At the PET-OMAD-S (machine-learned potential) level, beta-strontium bromide shows an average lattice thermal conductivity at 300 K of 1.336 W/(m K) and an isotropic average of the lattice thermal conductivity tensor at 300 K in the absence of isotopic disorder of 1.338 W/(m K).
At the HSE06 level, Ga3AlAs3Sb (space group #160) (strained +1.2% in shear between [0001] and [1-100]) shows a computed min. direct gap of 0.674 eV, an energy difference ΔE with respect to the unstrained lattice of 0.416 meV atom⁻¹ and a τ_shear of 0.457 GPa.
At the PBEsol+U level, Cs2MnF2Cl4 (space group #139) shows a cell volume per atom of 26.0 Å³ per atom.
At the r2SCAN+D3(BJ) level, InGa2B2As5 (space group #160) (with the lattice vectors of InGa2B2P5) shows a computed energy band gap of 0.00 eV.